Crystal & Symmetry & Case & Theory & Remark & Result \\
\hline
Zr3MnFe8 & R3m & - & r2SCAN & - & volume 14.3 Å³ per atom \\
NbPdTe5 & Cmcm & - & r2SCAN+rVV10 & - & barrier to sliding 3.28 meV/Å²; barrier to sliding, at the harder gap if there are two 3.28 meV/Å² \\
Ba3Y2WO9 & Immm & - & r2SCAN & - & energy of formation -3.25 eV per atom \\
TiVC & I-42d & - & PBEsol & - & volume 11.8 Å³ per atom \\
Nd2MnRhO6 & P21/c & (010) facet & r2SCAN & about 0.4 eV less on a face of like energy; 4f levels left out & semilocal electron affinity 4.61 eV; semilocal ionisation energy 5.06 eV \\
ZnHfO3 & R-3c & (11-20) facet & r2SCAN & - & semilocal ionisation energy 7.44 eV; semilocal electron affinity 3.32 eV \\
niobium diarsenide & C2/m & (40-1) facet & r2SCAN & - & surface energy 1.36 J/m² \\
double perovskite La2NiTiO6 & - & - & r2SCAN+U & - & density 6.55 g/cm³; energy above competing phases -28 meV/atom \\
ZrIrZn & Cmcm & - & r2SCAN & - & density 11.32 g/cm³; energy above competing phases -118 meV/atom; cohesive energy 5.56 eV/atom; states at Fermi level 0.36 per eV per atom \\
Pb24O47F & Pm & no spin & r2SCAN & - & density 9.85 g/cm³; cohesive energy 3.74 eV/atom; states at Fermi level 0.026 per eV per atom \\
Pd4Cu3Si & Fmmm & nonmagnetic calculation & r2SCAN & - & energy of formation -0.32 eV per atom \\
BeAl2SiN4 & Pmn21 & - & HSE06 & - & calculated least direct gap 6.51 eV \\
zinc-blende InAs & F-43m & interstitial H & r2SCAN+rVV10, against HSE06's band edges & - & formation energy of interstitial H⁺ at the valence-band top 1.21 eV \\
Heusler Co2NbAl & Fm-3m & - & r2SCAN+rVV10 & - & mean energy of a set of vacancies 2.13 eV \\
Ta7S12 & C2/m & - & r2SCAN+rVV10 & - & volume 18.6 Å³ per atom \\
Co4GeB & Pnma & - & r2SCAN & - & energy of the cheapest swap of two unlike atoms 1.51 eV \\
Lu3Os2Ga9 & Immm & (123) surface & r2SCAN & - & surface energy 1.37 J/m² \\
Cd4MnTeSe4 & I-4 & - & r2SCAN+rVV10 & - & volume 28.8 Å³ per atom \\
Sr5InAl5 & P-6m2 & - & r2SCAN & - & energy of the cheapest swap of two unlike atoms 0.51 eV \\
AgHgSe & C2/m & - & r2SCAN+rVV10 & - & volume 24.5 Å³ per atom \\
ZnInAsSe & R3m & (11-20) facet & HSE06, as a correction to r2SCAN+rVV10 & - & ionisation energy by HSE06 5.30 eV; electron affinity by HSE06 at the most stable face 4.20 eV \\
Zr5NbC6 & C2/m & Cl_{i} & r2SCAN & - & change of the cell's net moment with one Cl atom added 0.00 μB \\
PdSbSe & P213 & - & r2SCAN & - & net moment 0.00 μB per atom \\
CaMn2F6 & P-31m & (10-11) surface & r2SCAN+rVV10 & - & semilocal ionisation energy 5.43 eV; semilocal electron affinity 2.60 eV \\